Simulation summary

Q: What does r²SCAN give for In2Sr3Ge4 (C2/m)?
A: The per-atom electron population of the occupied In(5s) states is 1.1, the occupied In 5s band centre relative to EF is -6.17 eV, the per-atom electron population of the occupied In(5p) states is 2.1, the occupied In 5p band centre relative to EF is -3.87 eV, the per-atom electron population of the occupied Ge(4s) states is 1.5 and the occupied Ge 4s band centre relative to EF is -8.36 eV.

Task: estimate the r2SCAN+U result for Ba2Co(BO3)2 (C2/m).
Answer: mean Ba Bader volume 23.1 Å3, mean Co Bader volume 9.9 Å3, mean B Bader volume 1.6 Å3 and mean O Bader volume 14.6 Å3

Task: estimate the r²SCAN result for GaCuLaCa (F-43m).
Answer: unscreened free-carrier plasma energy ħω_p 4.33 eV, lowest plasmon energy 11.18 eV, absorptance averaged over the solar spectrum in the opaque limit 43 %, visible light transmission (VLT) through a 10 nm film 21 % and average interband ε₂ between 800 and 2500 nm 23

Q: What does r²SCAN give for AlMn8CrTa2 (Cm)?
A: The per-atom electron population of the occupied Al(3p) states is 2.7 and the occupied Al 3p band centre relative to EF is -3.45 eV.